First-principles data

* clean molybdenum (110) surface, MoCl5 adsorbed on a full inhibitor layer of trimethoxy(propyl)silane (bound by Si(nPr)(OMe)3 → SiC5H13O2* + CH2O* + ½ H2; 2.0 per nm²), 1.54 nm² supercell, gas pressure 10 Pa: transition-state theory on r²SCAN+rVV10 (remark: not checked against measurements; the adsorbed precursor is ionized, so this holds only at about one per cell; with estimated vibrations) log₁₀ of the equilibrium fractional surface coverage of the undissociated molecule at 400 °C, reactions excluded 0.0
* clean tungsten (110) surface, Mo(C6H6)2 adsorbed on a full inhibitor layer of (dimethylamino)trimethylsilane (bound by SiMe3(NMe2) → SiC5H14N* + ½ H2; 2.0 per nm²), 1.48 nm² supercell, gas pressure 10 Pa: transition-state theory on optB88-vdW//r²SCAN+rVV10 (remark: not checked against measurements; a structure isn't fully relaxed; it binds more strongly between the inhibitors; rates may be too high at low temperature; the adsorbed precursor has a lower state, perhaps behind a barrier; with estimated vibrations) log₁₀ of the equilibrium fractional surface coverage of the undissociated molecule at 250 °C, reactions excluded -6.9
* methylated amorphous SiO₂ with 2.8 × 10¹⁴ Si-CH₃/cm² and 1.4 × 10¹⁴ OH/cm² (SiOCH model), MoO2Cl2 adsorbed on a full inhibitor layer of acetic acid (bound by AcOH + OH* → C2H3O2* + H2O; 0.7 per nm²), 1.45 nm² supercell, gas pressure 10 Pa: transition-state theory on ωB97M-V//r²SCAN+rVV10 (remark: not checked against measurements; one patch of a glass that a learned potential made; the slab may have a lower form; with estimated vibrations) log₁₀ of the equilibrium fractional surface coverage of the undissociated molecule at 400 °C, reactions excluded -8.9
* amorphous TiO2 with 4.1 OH per nm², Hf(NO3)4 adsorbed, 1.46 nm² cell, gas at 10 Pa: transition-state theory on HSE06-D3(BJ)//r²SCAN+rVV10 (remark: not checked against measurements; one patch of a glass that a learned potential made) log₁₀ of the equilibrium fractional surface coverage of the undissociated molecule at 250 °C, reactions excluded -0.7
* amorphous Si₃N₄ with surface densities of 4.3 NH₂ and 4.3 NH per nm², bis(acetylacetonato)dioxomolybdenum adsorbed on a full inhibitor layer of acetylacetone (enol) (bound by Hacac + NH2* → C5H7O2* + NH3; 3.4 per nm²), 1.16 nm² supercell, gas pressure 10 Pa: transition-state theory on HSE06-D3(BJ)//r²SCAN+rVV10 (remark: not checked against measurements; crowded by its periodic images; one patch of a glass that a learned potential made; the slab has a lower form; with estimated vibrations) log₁₀ of the equilibrium fractional surface coverage of the undissociated molecule at 250 °C, reactions excluded -4.9
* amorphous HfO₂ film surface with an areal OH density of 6.7/nm², HfI4 adsorbed on a full inhibitor layer of (dimethylamino)trimethylsilane (bound by SiMe3(NMe2) + H* → SiC3H9* + C2H7N; 2.5 per nm²), 1.19 nm² supercell, gas pressure 10 Pa: transition-state theory on rev-vdW-DF2//r²SCAN+rVV10 (remark: not checked against measurements; one patch of a glass that a learned potential made; with estimated vibrations) log₁₀ of the equilibrium fractional surface coverage of the undissociated molecule at 250 °C, reactions excluded -9.6
* clean ruthenium (0001) surface, HfCl4 adsorbed on a full inhibitor layer of ethanethiol (bound by EtSH → C2H5S* + ½ H2; 6.3 per nm²), 1.57 nm² supercell, gas pressure 10 Pa: transition-state theory on rev-vdW-DF2//r²SCAN+rVV10 (remark: not checked against measurements; with estimated vibrations) log₁₀ of the equilibrium fractional surface coverage of the undissociated molecule at 250 °C, reactions excluded -10.8
* hydroxylated monoclinic ZrO2(-111), with 4.5 bridging OH per nm², MoCl5 adsorbed on a full inhibitor layer of acetylacetone (enol) (bound by Hacac + OH* → C5H7O2* + H2O; 3.0 per nm²), less one molecule per cell,, 1.33 nm² cell, gas at 10 Pa: transition-state theory on r²SCAN+rVV10 (remark: not checked against measurements; the reference layer relaxed to a lower form; with estimated vibrations) log₁₀ of the equilibrium fractional surface coverage of the undissociated molecule at 400 °C, reactions excluded -7.7
* clean copper (111) surface, H2O adsorbed on a full inhibitor layer of butylphosphonic acid (bound by BuPO3H2 → PC4H10O3* + ½ H2; 5.4 per nm²), 1.48 nm² supercell, gas pressure 10 Pa: transition-state theory on r²SCAN+rVV10 (remark: this method missed its lab check on layers' densities and losses; includes a rearrangement of the surface) log₁₀ of the equilibrium fractional surface coverage of the undissociated molecule at 250 °C, reactions excluded -11.5
* bare TiN(100), bis(cyclopentadienyl)ruthenium adsorbed on a full inhibitor layer of butanal (bound by butanal → C4H7O* + ½ H2; 5.6 per nm²), 1.78 nm² cell, gas at 10 Pa: transition-state theory on optB88-vdW//r²SCAN+rVV10 (remark: not checked against measurements; with estimated vibrations) log₁₀ of the equilibrium fractional surface coverage of the undissociated molecule at 250 °C, reactions excluded -5.7
* amorphous Al2O3 with 7.2 OH per nm², tetrakis(dimethylamido)molybdenum adsorbed on a full inhibitor layer of acetylacetone (enol) (bound by Hacac + OH* → C5H7O2* + H2O; 3.6 per nm²), 1.11 nm² cell, gas at 10 Pa: transition-state theory on rev-vdW-DF2//r²SCAN+rVV10 (remark: not checked against measurements; one patch of a glass that a learned potential made; the slab has a lower form; with estimated vibrations) log₁₀ of the equilibrium fractional surface coverage of the undissociated molecule at 250 °C, reactions excluded -10.0
* Cu₂O(100) with 5.6 bridging OH/nm² (model of native copper oxide), (1-ethyl-1,4-cyclohexadiene)(ethylbenzene)ruthenium adsorbed, 1.43 nm² supercell, gas pressure 10 Pa: transition-state theory on rev-vdW-DF2//r²SCAN+rVV10 (remark: not checked against measurements; crowded by its periodic images) log₁₀ of the equilibrium fractional surface coverage of the undissociated molecule at 250 °C, reactions excluded -6.8